Calculated properties

When Mo(CH$_2$CHCHCH$_2$)$_3$ on O-precovered Mo(110) (9.1 O/nm²) (surface cell area 1.75 nm²) is calculated with optB88-vdW//rev-vdW-DF2 (remark: the same calculation in rev-vdW-DF2 missed its lab check on clean surfaces; an adsorbed state may be short-lived), the adsorption energy relative to that on the clean surface (positive = destabilized) is 3.85 eV.